Simulation summary

Crystal	Space group	System	Functional	Remark	Result
BaYZn₂Ge₂	P3̄m1, trigonal	-	MACE-MPA-0 (machine-learned potential)	-	volume per atom 23.8 Å3/atom
Mg2YPd3	P4/mmm	-	hybrid DFT (HSE06)	-	B_0 91 GPa
silver tetrathiophosphate	Pmn2₁, orthorhombic	-	DFT-PBEsol	without LO-TO splitting	ω_max(Γ) 520 cm⁻¹
ScAgO₂	P6₃/mmc, hexagonal	biaxial ε_∥ = +0.5%, (0001) plane	PET-OMAD-S (machine-learned potential)	-	total energy per atom referenced to zero strain 0.483 meV atom⁻¹; avg. in-plane stress (+ = tension) 1.133 GPa
Hf2Ge	I4/mcm	+4.5% shear strain between [001] and [110]	DFT (r2SCAN)	without LO-TO splitting	ω_max(Γ) 253 cm⁻¹
cubic tetranickel nitride	-	biaxial ε_∥ = -1.6%, (001) plane	DFT (LDA)	-	N(E) within ~0.2 eV of E_F 1.590 states/eV per atom; spin polarization ratio near the Fermi energy -28.67 %; maximum site-projected spin moment 0.542 μ_B; total energy per atom referenced to zero strain 8.197 meV atom⁻¹; avg. in-plane stress (+ = tension) -8.626 GPa
SrEuPt₂Ge₆	Amm2, orthorhombic	-	MS-PBEl	-	total magnetic moment per atom 0.68 μ_B/atom
In4AlP3Sb2	Imm2	-	hybrid DFT (HSE06)	-	volume per atom 28.0 Å3/atom
MgAl2TiO6	R3	-	hybrid DFT (HSE06)	-	formation enthalpy -3.08 eV atom⁻¹
BaAl2Se4	Ama2	-	DFT (r2SCAN)	doubtful: two programs disagree under PBEsol	electron effective mass m* 0.79 mₑ
fluorite-type PtSn₂	Fm3̄m, cubic	biaxial ε_∥ = +1.2%, (110) plane	DFT (r2SCAN)	without LO-TO splitting	ω_max(Γ) 143 cm⁻¹
In₃Al₂N₃P₂	R3m, rhombohedral	-	TASK	-	N(E) within ~0.2 eV of E_F 0.052 states/eV per atom
barium azide	Fddd, orthorhombic	-	DFT (r2SCAN)	-	electron effective mass m* 0.84 mₑ
Zr₃TiIn₂C₂	P3m1, trigonal	-	hybrid DFT (HSE06)	-	calculated VBM–CBM gap 0.00 eV
dititanium nitride	P3̄m1, trigonal	fixed Hf₂N cell	r²SCAN+SOC	doubtful: a control may not isolate what it is meant to, or may not be quite as described	N(E) within ~0.2 eV of E_F 0.848 states/eV per atom
BaSiSe₃	C2/m, monoclinic	-	hybrid DFT (HSE06)	-	formation enthalpy -1.28 eV atom⁻¹
MgScZn4	Pmmm	-	hybrid DFT (HSE06)	-	N(E) within ~0.2 eV of E_F 0.324 states/eV per atom; G_Hill 44.47 GPa; Young's modulus E in the Hill approximation 109.5 GPa; ν (Hill average) 0.231; aggregate compressional wave velocity V_P 4.918 km s⁻¹; isotropic aggregate V_S 2.910 km s⁻¹
Zn₂Sn₂S₃Se	Cm, monoclinic	-	DFT (r2SCAN)	-	lowest optical phonon frequency at Γ (imaginary shown as negative) 37.33 cm⁻¹; orientationally averaged electronic relative permittivity ε_r,∞ 7.546; mean long-wavelength refractive index 2.747
SnSi₇	Cm, monoclinic	biaxial ε_∥ = +1.6%, (001) plane	DFT-PBEsol	-	total energy per atom referenced to zero strain 5.628 meV atom⁻¹; avg. in-plane stress (+ = tension) 2.565 GPa
zircon-type yttrium arsenate	-	-	G0W0+BSE	-	binding energy of the first direct exciton 0.828 eV; n at 589 nm including e–h interaction 1.853
Zn3Si	P63/mmc	-	hybrid DFT (HSE06)	-	formation enthalpy 0.26 eV atom⁻¹
InGa3N4	R3m	+0.75% shear strain between [1-100] and [11-20]	DFT-PBEsol	-	total energy per atom referenced to zero strain 0.213 meV atom⁻¹; shearing stress (τ) 0.735 GPa
MgHf₂C	R3m, rhombohedral	-	DFT-PBEsol	-	lowest optical phonon frequency at Γ (imaginary shown as negative) 113.7 cm⁻¹; phonon-induced electrical resistivity parallel to the basal plane at 300 K 21.31 μΩ-cm; phonon-limited resistivity along the c axis at 300 K 58.73 μΩ-cm; electron-phonon coupling parameter 0.299; conduction-electron mean free path at 300 K 6.272 nm
Co₄Ti₃Mn	Im3̄m, cubic	-	WC	-	N(E) within ~0.2 eV of E_F 0.827 states/eV per atom; spin polarization ratio near the Fermi energy 27.93 %; maximum site-projected spin moment 3.076 μ_B